First-principles data

According to DFT-r2SCAN, MoP2 (Cmc2_1, no. 36) has a volumetric mass density of 5.92 g/cm^3, an energy above the lowest-energy combination of other phases of -21 meV atom⁻¹, a cohesive energy E_c of 4.69 eV per atom and a DOS at the Fermi level of 0.17 per eV per atom.

According to DFT-r2SCAN, HoFe2Si2 (I4/mmm) has a shear modulus of elasticity of 72 GPa and a Young's modulus (Y) of 183 GPa.

At the the study of a defect (r2SCAN, against HSE06's band edges) level, a sulfur interstitial defect in AgCuHgSiSe4 (I-4, no. 82) shows an E_form (mid-gap Fermi level, growth conditions favoring the defect) of 1.90 eV.

According to r2SCANh, BiGa31O48 (P1, no. 1) has a calculated E_g of 2.70 eV.